Compound & Theory & Smallest cross-interface atomic separation [Å] & Interface dipole (ID) [eV] \\
\hline
orthorhombic NiSi(001) on top of orthorhombic SrIn$_2$O$_4$(101), lattice match 4 & r2SCAN+rVV10 & 1.65 & 0.607 \\
Fm-3m Co(111) on Fm-3m Mg2Ge(111) & r2SCAN+rVV10 & 2.56 & 2.06 \\
Fm-3m Pt(111) on I4/mmm Ca4Bi2O(001) & r2SCAN+rVV10 & 2.76 & 2.57 \\
cubic ScPt$_3$(110) on top of cubic BN(110), lattice match 2 & r2SCAN+rVV10 & 2.10 & -0.433 \\
Fm-3m Cu(111) on Fd-3m Si(110), fit 4 & r2SCAN+rVV10 & 2.26 & -0.192 \\
I4/mmm MoSi2(110) on Pnma Sn2S3(001) & r2SCAN+rVV10 & 2.42 & -0.586 \\
tetragonal CuInS$_2$(110) on top of orthorhombic La$_3$TaO$_7$(001) & r2SCAN+rVV10 & 2.04 & 1.69 \\
tetragonal NbPd$_3$(112) on top of trigonal BaMg$_2$Sb$_2$(0001) & r2SCAN+rVV10 & 2.61 & 1.73 \\